Calculations on tetragonal NaPrRuH6 [No. 129] with HSEsol yield a net spin moment of 0.2 μB/atom.
With DFT (PBEsol), we obtain for tetragonal Ni5Pd2Zn [No. 139] a net spin moment of 0.3 μB/atom.
With PBEsol+SOC, we obtain for trigonal Eu2O2S [No. 164] a net spin moment of 2.4 μB/atom.
Calculations on cubic TiTaFeCo [No. 216] (biaxial ε∥ = -2%, (001) plane) with DFT (r2SCAN) yield a net spin moment of 0.5 μB/atom.
Calculations on LaNi2O4 [I41/a] with DFT (PBEsol) yield a net spin moment of 0.1 μB/atom.
Calculations on hexagonal Gd2O3 [No. 164] with PBEsol+SOC yield a net spin moment of 2.8 μB/atom.
With hybrid DFT (HSE06), we obtain for Tm2O2Se [P-3m1] a net spin moment of 0.8 μB/atom.
Calculations on tetragonal Sc4CoAg3 [No. 123] with LDA+SOC yield a net spin moment of 0.0 μB/atom.